{"formula": "trigonal TiTa2SiC4", "sg": "No. 156", "xc": "vdW-DF3-opt1", "density of states within about 0.2 eV of the Fermi level [states/eV per atom]": 0.451}